First-principles data

[r2SCAN meta-GGA] monoclinic Hf2ZrTi3N6 in C2/m: average distance d_avg from Hf to the 6 nearest atoms = 2.223 Å, average distance d_avg from Zr to the 6 nearest atoms = 2.254 Å
[r2SCAN meta-GGA] orthorhombic Hf3PbO8 in Immm: average distance d_avg from Hf to the 6 nearest atoms = 2.093 Å
[r2SCAN meta-GGA] monoclinic Hf3ZrTa2N6 in C2: average distance d_avg from Hf to the 6 nearest atoms = 2.231 Å, average distance d_avg from Zr to the 6 nearest atoms = 2.285 Å
[DFT (PBEsol)] orthorhombic HfSi3O8 in Immm: average distance d_avg from Hf to the 6 nearest atoms = 2.012 Å
[rVV10] monoclinic HfZrPt2Se4Te4 in C2/m: average distance d_avg from Hf to the 6 nearest atoms = 2.901 Å, average distance d_avg from Zr to the 6 nearest atoms = 2.916 Å
[r2SCAN meta-GGA] orthorhombic HfSnO4 in Cmmm, 1:1 superlattice: average distance d_avg from Hf to the 6 nearest atoms = 2.075 Å
[r²SCAN+D3(BJ)] monoclinic Hf2TiSe6 in C2/m: average distance d_avg from Hf to the 6 nearest atoms = 2.656 Å
[DFT (PBEsol)] monoclinic Pb2HfTiO6 in Cm: average distance d_avg from Hf to the 6 nearest atoms = 2.072 Å, average distance d_avg from Ti to the 6 nearest atoms = 1.990 Å
[r2SCAN meta-GGA] monoclinic Hf2TiO6 in C2/m: average distance d_avg from Hf to the 6 nearest atoms = 2.088 Å, average distance d_avg from Ti to the 6 nearest atoms = 1.959 Å
[HSE06 hybrid DFT] triclinic HfZrTaNb5S12 in P1: average distance d_avg from Hf to the 6 nearest atoms = 2.508 Å